Task: estimate the PET-MAD-S 1.6 (machine-learned potential) result for a boron nitride(110) slab (F-43m) (6.4 Å film).
Answer: surface energy σ 2.93 J/m²

Task: estimate the PBEsol result for a body-centered tetragonal zinc monoxide(100) slab (8.3 Å film).
Answer: surface energy σ 0.67 J/m²

Task: estimate the PBEsol result for a NbCo2Al(110) slab (P4/mmm) (7.9 Å film) (remark: doubtful: it includes the strain energy of another functional's geometry).
Answer: surface energy σ 2.65 J/m²

Q: What does PBEsol give for an Ir3Pt(001) slab (Pmmn) (10.9 Å film)?
A: The surface energy σ is 3.29 J/m².

Q: What does BLYP give for the (001) surface of rock-salt ScBi (Fm-3m) (14.9 Å film)?
A: The surface energy σ is 0.33 J/m².

Q: What does SevenNet-l3i5 (machine-learned potential) give for the (100) surface of RuIr3O8 (Cmmm) (9.5 Å film)?
A: The surface energy σ is 1.23 J/m².

Q: What does vdW-DF-cx give for a GaBNSb(11-20) slab (P3m1) (3.4 Å film) (remark: doubtful: it includes the strain energy of another functional's geometry)?
A: The surface energy σ is 0.36 J/m².

Task: estimate the PBE+D3(BJ) result for the (100) surface of GeSiO4 (Cmmm) (12.1 Å film) (remark: doubtful: it includes the strain energy of another functional's geometry).
Answer: surface energy σ 1.57 J/m²